Computed values

the magnesium chromium telluride MgCr<sub>2</sub>Te<sub>4</sub> [Fd-3m] was studied in DFT (r2SCAN), where its bulk elastic modulus equals 52 GPa.